Al2AuTi3 (P4/mmm) by r²SCAN => Ti 3d electron count per atom (filled states) 3.0, mean energy of the filled titanium 3d states measured from the Fermi level -1.57 eV, Au 5d electron count per atom (filled states) 9.6, mean energy of the filled gold 5d states measured from the Fermi level -5.37 eV, Al 3p electron count per atom (filled states) 2.5, mean energy of the filled aluminum 3p states measured from the Fermi level -3.02 eV
NdMg2Ni9 (R-3m) by r²SCAN => Nd 5d electron count per atom (filled states) 2.7, mean energy of the filled neodymium 5d states measured from the Fermi level -2.95 eV, Ni 3d electron count per atom (filled states) 8.9, mean energy of the filled nickel 3d states measured from the Fermi level -1.91 eV
Sc2HfC2 (R-3m) by r²SCAN => Sc 3d electron count per atom (filled states) 1.7, mean energy of the filled scandium 3d states measured from the Fermi level -2.06 eV, Hf 5d electron count per atom (filled states) 2.7, C 2p electron count per atom (filled states) 3.4, mean energy of the filled carbon 2p states measured from the Fermi level -2.52 eV
AgBaGe (Pmma) by r²SCAN => Ba 5p electron count per atom (filled states) 6.0, mean energy of the filled barium 5p states measured from the Fermi level -13.92 eV, Ag 4d electron count per atom (filled states) 9.9, mean energy of the filled silver 4d states measured from the Fermi level -4.89 eV, Ge 4s electron count per atom (filled states) 1.6, mean energy of the filled germanium 4s states measured from the Fermi level -8.35 eV
AuIr3Sr2Sb4 (P-4m2) by r²SCAN => Sb 5p electron count per atom (filled states) 3.6, mean energy of the filled antimony 5p states measured from the Fermi level -3.96 eV
ZrGeAs (P4/nmm) by r²SCAN => As 4p electron count per atom (filled states) 3.6, mean energy of the filled arsenic 4p states measured from the Fermi level -2.56 eV
RhSr2N (P4/mmm) by r2SCAN+rVV10 => Rh 4d electron count per atom (filled states) 8.1, mean energy of the filled rhodium 4d states measured from the Fermi level -2.75 eV, N 2p electron count per atom (filled states) 4.3, mean energy of the filled nitrogen 2p states measured from the Fermi level -4.43 eV
Bi2Na2Rb3Fr (P3m1) by r2SCAN+rVV10 => Rb 4p electron count per atom (filled states) 6.0, centre of gravity of the occupied Rb 4p states with respect to the top of the valence band -12.27 eV, Bi 6s electron count per atom (filled states) 1.8, centre of gravity of the occupied Bi 6s states with respect to the top of the valence band -9.15 eV, Bi 6p electron count per atom (filled states) 4.7, centre of gravity of the occupied Bi 6p states with respect to the top of the valence band -0.47 eV
Cd3Dy (Cmcm) by r²SCAN => Dy 5d electron count per atom (filled states) 2.9, mean energy of the filled dysprosium 5d states measured from the Fermi level -1.66 eV, Cd 4d electron count per atom (filled states) 10, mean energy of the filled cadmium 4d states measured from the Fermi level -9.10 eV
Tl2AcSbTe4 (P2/m) by r2SCAN+rVV10 => Tl 6s electron count per atom (filled states) 1.9, centre of gravity of the occupied Tl 6s states with respect to the top of the valence band -5.11 eV, Tl 6p electron count per atom (filled states) 1.1, Ac 6d electron count per atom (filled states) 1.9, Ac 5f electron count per atom (filled states) 0.4, centre of gravity of the occupied Ac 5f states with respect to the top of the valence band -3.41 eV
LaFeO3 (P4mm) by r2SCAN+U => La 5d electron count per atom (filled states) 1.1, centre of gravity of the occupied La 5d states with respect to the top of the valence band -3.27 eV, La 4f electron count per atom (filled states) 0.2, centre of gravity of the occupied La 4f states with respect to the top of the valence band -2.37 eV, Fe 3d electron count per atom (filled states) 5.7, centre of gravity of the occupied Fe 3d states with respect to the top of the valence band -5.42 eV
CuPd14Te (Amm2) by r²SCAN => Pd 4d electron count per atom (filled states) 9.3, mean energy of the filled palladium 4d states measured from the Fermi level -2.51 eV, Cu 3d electron count per atom (filled states) 9.8, mean energy of the filled copper 3d states measured from the Fermi level -2.18 eV, Te 5s electron count per atom (filled states) 1.7, mean energy of the filled tellurium 5s states measured from the Fermi level -12.77 eV